Simulation summary

ScInP2O8 in I-4m2, no. 119 was studied in r2SCAN (remark: signs depend on the cell's orientation), where its electro-optic coefficient r51 equals -1.89 pm/V and its electro-optic coefficient r13 equals -1.19 pm/V.